First-principles data

β-gallia [C2/m, #12], Si-for-Ga substitution complexed with a C-for-O substitution, charge -1, at a 4-fold site of O and a 4-fold site of Ga, Cs symmetry, local vibrational mode: the highest of 2, shared by the defect's C and Si
functional: r2SCAN
remark: its lab check passed, but had no case like this
harmonic vibrational wavenumber: 1010 cm⁻¹
harmonic vibrational frequency with silicon-30 substituted for the defect's silicon-28 atom: 1005 cm⁻¹
harmonic frequency with ¹³C substituted for ¹²C at the defect C atom: 979 cm⁻¹

a-HfO2 with 6.7 surface OH sites per nm², band of the antisymmetric Hf-O stretch of OH bonded to two Hf (the lower in wavenumber of 2 such; one mode per cell) at the reacting site before the step O-HfCl3* + H2O → O-HfCl2(OH)* + HCl (earlier: HfCl4 binds at O-H and loses Cl as HCl), in-plane cell area of 1.2 nm²
functional: PBEsol
remark: such values missed their lab check in r2SCAN+rVV10; one small patch, and a learned potential made the glass
ω_harm: 514 cm⁻¹

GaAs(110), with one OH on each top Ga and one H on each top As, band of the symmetric Mo-O stretch of O bonded to Mo (one mode per cell) at the reacting site after the step O-H* + MoO2Cl2 → O-MoO2Cl* + HCl, 1.4 nm² cell
functional: PBEsol
remark: the product may have lower forms
ω_harm: 971 cm⁻¹

α-cristobalite SiO2(101) slab bearing 4.9 single silanols (≡Si-OH) per square nanometer of surface, band of the antisymmetric deformation of CH3 bonded to Al (2 modes per cell) at the reacting site after the step O-SiMe3* + AlMe2(OiPr) → O-AlMe(OiPr)* + SiMe4 (earlier: SiMe3(NMe2) binds at O-H and loses NMe2 as HNMe2), in-plane cell area of 1.6 nm²
functional: r²SCAN+rVV10
remark: such values missed their lab check in r2SCAN+rVV10; the product may have lower forms
intensity-weighted average harmonic wavenumber: 1445 cm⁻¹
harmonic vibrational frequency upon H-to-D isotopic substitution: 1043 cm⁻¹

surface-hydroxylated α-Al2O3(0001) with bridge-bonded OH at an areal density of 15.3 nm⁻², band of the symmetric C-H stretch of CH3 bonded to C (one mode per cell) at the reacting site after the step O-SiMe3* + ZnEt2 → O-ZnEt* + SiMe3Et (earlier: SiMe3(NMe2) binds at O-H and loses NMe2 as HNMe2), in-plane cell area of 1.4 nm²
functional: rev-vdW-DF2
remark: such values missed their lab check in r2SCAN+rVV10; the product may have lower forms
ω_harm: 2900 cm⁻¹

uncovered (111) face of iridium, band of the rock of CH3 bonded to C (mixed with the wag of CH2 bonded to C and Ir; the 2nd highest in wavenumber of 3 such; 2 modes per cell) at the reacting site after the step ZnEt* → Zn* + Et* (earlier: ZnEt2 dissociates at its bond to Et), in-plane cell area of 1.0 nm²
functional: r²SCAN+rVV10
remark: such values missed their lab check in r2SCAN+rVV10; noisy force constants; the product may have lower forms
intensity-weighted average harmonic wavenumber: 949 cm⁻¹
harmonic vibrational frequency upon H-to-D isotopic substitution: 705 cm⁻¹

uncovered (110) face of molybdenum, band of the antisymmetric C-H stretch of CH3 bonded to O (2 modes per cell) at the reacting site before the step OMe* → O* + CH3* (earlier: OMe is adsorbed alone), in-plane cell area of 1.1 nm²
functional: PBEsol
remark: such values missed their lab check in r2SCAN+rVV10
intensity-weighted average harmonic wavenumber: 3028 cm⁻¹

cubic yttrium(III) oxide [Ia-3, #206], N-for-O substitution complexed with a N-for-O substitution, charge +4, C1 symmetry, local vibrational mode: the only one, mainly a stretch of N-N
functional: PBEsol at r²SCAN's lattice
remark: its lab check passed, but had no case like this
harmonic vibrational wavenumber: 2061 cm⁻¹